r2SCAN meta-GGA predicts that Ba4 Ir1 O6 in R-3c, No. 167 has an elongation of the Wulff shape of 1.345, a flatness of the equilibrium crystal habit of 1, a fraction of the Wulff shape covered by the predominant {hkl} family of 39 %, an area-weighted mean surface energy from the Wulff construction of 0.78 J m-2, an E_form (5 nm NP) of -2.274 eV/atom and a Wulff crystal sphericity of 0.93.
HSE06 hybrid DFT predicts that SrAs2S4 in P1 has a computed smallest valence-to-conduction band separation at the same k-point of 2.19 eV.